[vdW-DF-cx] lacunar spinel GaMo4S8 in #216: spin magnetic moment of Mo = 0.15 Bohr magnetons
[SCAN] monoclinic MoO2: spin magnetic moment of Mo = 0.00 Bohr magnetons